Simulation summary

We ran r²SCAN on cubic cobalt phosphosulfide (space group P2₁3) and found that its ν_VRH is 0.162, its longitudinal sound speed in the polycrystalline material is 8.191 km s⁻¹, its transverse elastic wave velocity in the polycrystal is 5.203 km s⁻¹ and its Debye temperature from elastic constants is 722.0 K.
We ran HSE on rock-salt scandium antimonide and found that its ν_VRH is 0.253, its longitudinal sound speed in the polycrystalline material is 4.854 km s⁻¹, its transverse elastic wave velocity in the polycrystal is 2.793 km s⁻¹ and its Debye temperature from elastic constants is 314.8 K.
When cubic K₂ZrTaO₆ (space group Fm3̄m) is calculated with HSE, the ν_VRH is 0.259, the longitudinal sound speed in the polycrystalline material is 7.466 km s⁻¹, the transverse elastic wave velocity in the polycrystal is 4.256 km s⁻¹ and the Debye temperature from elastic constants is 590.1 K.
We ran r²SCAN on cubic ReSTe (space group F4̄3m) and found that its ν_VRH is 0.248, its longitudinal sound speed in the polycrystalline material is 4.056 km s⁻¹, its transverse elastic wave velocity in the polycrystal is 2.348 km s⁻¹ and its Debye temperature from elastic constants is 278.1 K.